Computed values

## NaZnAs (space group Pnma, orthorhombic)
r²SCAN+rVV10, averaged at 300 K results
direction-averaged hole mass: 0.71 mₑ

## Li3Au3GeSb2 (space group Imm2, orthorhombic)
DFT (r2SCAN) results
smallest principal plasma frequency ħω_p: 5.27 eV
solar absorptivity of a planar surface: 27 %
quasi-static Q_LSPR (−ε_1/ε_2) at 633 nm: 2.36
reflectance at 633 nm: 81 %
daylight transmittance at a film thickness of 10 nm: 63 %
polarised reflectance contrast ΔR at 633 nm: 2 points

## Pd3P2S8 (palladium thiophosphate) (space group P-3m1, trigonal)
derived from perturbation theory for the dielectric response (r²SCAN) results
largest principal refractive index: 2.57
⟨Z*⟩(Pd): 0.15 e

## LiHfF5 (space group I-4, tetragonal)
DFT (r2SCAN) results
magnetic moment: 0.00 μ_B/atom

## RbGe3TaO9 (space group P-6c2, hexagonal), gap: G0W0
the Bethe-Salpeter equation (on r²SCAN's bands) results
lowest singlet exciton binding energy from the Bethe–Salpeter equation: 1.307 eV
first bright exciton energy above S_1: 0.000 meV
energy of the first non-dark singlet exciton relative to the lowest singlet: 0.000 meV
total oscillator strength of the first bright excitonic transition: 0.37 per nm³
lowest bright exciton oscillator strength for optimally polarised light: 1.1 per nm³
exciton singlet–triplet splitting: 282.8 meV

## La2ZnGeN4 (space group P21/m)
DFT (r2SCAN) results
ΔE_f: -0.96 eV/atom

## elpasolite Cs2NaInF6
HSE06, of the electrons alone, at long wavelengths results
birefringence: 0.000
optical index n: 1.470

## ThCuPO (space group R-3m, rhombohedral), temperature: 300
DFT (r2SCAN) results
lattice thermal conductivity along the most conductive direction at 300 K (BTE, r2SCAN): 7.84 W/(m·K)
Tr(κ_L)/3 of the isotopically pure material at 300 K (BTE, r2SCAN functional): 6.65 W/(m·K)
r2SCAN BTE 4ph share of heat-carrying phonon scattering at T = 300 K: 17 %
phonon mean free path at 50% cumulative lattice thermal conductivity at 300 K (BTE, r2SCAN): 34.7 nm

## Rb3PSe4 (space group R3c, rhombohedral), temperature: 300
Boltzmann equation in PET-MAD, on a structure that the potential relaxed and DFT didn't results
mean lattice thermal conductivity κ_L at 300 K (BTE, machine learning potential): 0.27 W/(m·K)
κ_ph at 300 K along the most thermally conductive direction, from the BTE using a machine learning potential (MLP): 0.29 W/(m·K)
min. principal κ_L (300 K, BTE, MLIP): 0.23 W/(m·K)
anisotropy factor κ_lat(max)/κ_lat(min) at T = 300 K from the BTE with MLIP force constants: 1.28
mean lattice contribution to the thermal conductivity at 300 K with all elements monoisotopic (Boltzmann equation, machine-learnt potential): 0.27 W/(m·K)
average phonon linewidth as a percentage of frequency at 300 K from a BTE calculation with a machine learning potential (MLP): 7.8 %

## Mg2Pt2B (space group P4/mbm, tetragonal), wavelength: 633, thickness: 10
DFT (PBEsol) results
CIELAB yellow-blue coordinate b*: -5
metric chroma (C*): 5
solar absorptivity of a planar surface: 41 %
daylight transmittance at a film thickness of 10 nm: 41 %
hyperbolic bandwidth: 0.00 eV
polarised reflectance contrast ΔR at 633 nm: 42 points

## ZrI2 (space group Pnma)
vdW-DF3-opt2 results
ΔE_f: -0.93 eV/atom
experimental value: ZrI2 (phase not stated): formation enthalpy = -259 kJ/mol (298 K)

## SnIBr (tin(II) bromide iodide) (space group P21/c, monoclinic)
rev-vdW-DF2 results
volume: 34.8 Å^3/atom

## RbNbMoO6 (space group P41, tetragonal)
DFT (r2SCAN) results
magnetic moment: 0.00 μ_B/atom

## Cs3NaTe2 (space group Cmcm, orthorhombic)
DFT (PBEsol) results
volume: 48.1 Å^3/atom

## Sc2W2AlC2N (space group P63/mmc, hexagonal)
DFT (r2SCAN) results
magnetic moment: 0.00 μ_B/atom

## hafnium tin carbide MAX phase (space group P63/mmc, hexagonal)
PBEsol, quasi-harmonic to first order results
direction-averaged linear CTE at 300 K from PBEsol: 7.2 ×10⁻⁶ K⁻¹
linear thermal expansivity α averaged from 300 K to 1000 K using the PBEsol functional: 8.0 ×10⁻⁶ K⁻¹
PBEsol Grüneisen parameter γ at 300 K: 1.50
α_V B_T (300 K, PBEsol): 3.18 MPa/K
experimental value: linear thermal expansion coefficient = 8.1 10⁻⁶/K (211 MAX phase, polycrystal, dilatometry)

## PtTeI (space group P42/mmc, tetragonal)
r²SCAN+rVV10 results
magnetic moment: 0.00 μ_B/atom

## NaMg4(AsO4)3 (space group I-42d, tetragonal)
evGW0 results
calculated energy band gap: 7.45 eV

## KTeO3 (space group Fm-3m, cubic)
DFT (r2SCAN) results
magnetic moment: 0.00 μ_B/atom

## Rb3HfBi3 (space group Cm, monoclinic)
DFT (PBE) results
calculated energy band gap: 0.00 eV

## Cs2Zr3Se6 (space group Cm, monoclinic)
r²SCAN+rVV10 results
plasma frequency anisotropy ω_p,mid/ω_p,min: 11.5

## Ba2Ge2HF (space group Amm2)
DFT (r2SCAN) results
ΔE_f: -1.45 eV/atom

## CsGa2I7 (space group C2, monoclinic)
r²SCAN+rVV10 results
magnetic moment: 0.00 μ_B/atom

## RhNbO4 (space group I41md)
r²SCAN+rVV10 results
ΔE_f: -2.11 eV/atom